Pb solute at the Σ7(321)[-111] STGB of fcc Au, 1 solute atom per 0.95 nm² by DFT-PBEsol (remark: only its sign in r2SCAN was checked against measurements) -> Rice-Wang change in cleavage work per impurity atom (negative when embrittling), impurity at its minimum-energy site on either cleaved surface -1.04 eV
O (interstitial) at the NiSi<sub>2</sub>/3C-SiC coincidence interface ((111)∥(111), both Si-terminated), A = 1.13 nm² per solute, coincidence lattice of 9:13 surface meshes, azimuthal rotation 13.9°, SiC strained by 2.9% and 2.9% by RPBE (remark: the same calculation in r2SCAN missed its lab check; an idealized interface, with no sites tried inside the SiC; the conductor would break within itself first; includes a transfer of charge that parted faces wouldn't have) -> Rice-Wang change in cleavage work per impurity atom (negative when embrittling), impurity left on the SiC side of the cleaved interface -0.59 eV
fcc Rh symmetric tilt Σ5 (310)/[001] GB with W solute, 1 solute atom per 0.91 nm² by DFT-PBEsol (remark: only its sign in r2SCAN was checked against measurements) -> Rice-Wang change in cleavage work per impurity atom (negative when embrittling), impurity at its minimum-energy site on either cleaved surface -0.14 eV
hcp Ru Σ7 (21-30)[0001] symmetrical tilt grain boundary with Zr impurity, 1 solute atom per 0.61 nm² by DFT (r2SCAN) (remark: only its sign was checked against measurements; the host has moments that may be an artifact) -> Rice-Wang change in cleavage work per impurity atom (negative when embrittling), impurity at its minimum-energy site on either cleaved surface 0.13 eV, solute-induced change in work of separation, with the solute at its most stable site on either fracture surface 0.03 J m-2